First-principles data

crystal	space group	system	functional	distance between the slab's top and bottom atomic planes, not counting H [Å]	d_min (non-H atoms only) [Å]
orthorhombic ordered Sn0.5Si0.5 (100) surface	Pmma, #51	8.4 Å film, hydrogen-capped	PBE	6.498	2.364
monoclinic silicon (001) surface	C2/m, #12	11.0 Å film, hydrogen-capped	PBEsol	10.22	2.313
trigonal SnSi2Ge3 (11-20) surface	P3m1, #156	8.1 Å film, hydrogen-capped	r2SCAN	6.460	2.386
monoclinic ordered Si0.5Ge0.5 (001) surface	C2/c, #15	9.6 Å film, hydrogen-capped	r2SCAN	9.273	2.301
Sn2GeSi	P3m1	(11-20) surface, 8.6 Å film, hydrogen-capped	PBE	6.869	2.449
orthorhombic Ge5Si (010) surface	Imm2, #44	6.1 Å film, hydrogen-capped	r2SCAN	3.894	2.386
wurtzite silicon carbide (10-10) surface	-	13.3 Å film, hydrogen-capped	LDA	11.43	1.859
rhombohedral ordered Sn0.25Ge0.75 (11-20) surface	R3m, #160	4.2 Å film, hydrogen-capped	PBE	2.173	2.463
cubic carbon (110) surface	Fd-3m, #227	3.8 Å film, hydrogen-capped	r2SCAN	2.467	1.521
SnGe	P-3m1	(10-10) surface, 3.7 Å film, hydrogen-capped	PBEsol	1.269	2.503
monoclinic ordered Ge0.8Si0.2 (100) surface	C2/m, #12	5.7 Å film, hydrogen-capped	PBEsol	4.597	2.342
trigonal ordered Ge0.75Si0.25 (11-20) surface	P3m1, #156	4.0 Å film, hydrogen-capped	PBE	1.969	2.402
tetragonal Si3CGe2 (100) surface	I-4m2, #119	3.7 Å film, hydrogen-capped	PBEsol	2.688	1.982
monoclinic SnGeSi (010) surface	Cm, #8	4.2 Å film, hydrogen-capped	PBE	2.522	2.405
BC8 germanium (110) surface	-	4.9 Å film, hydrogen-capped	PBEsol	4.713	2.414
trigonal ordered Sn0.25Si0.25Ge0.5 (11-20) surface	P3m1, #156	6.1 Å film, hydrogen-capped	LDA	4.169	2.389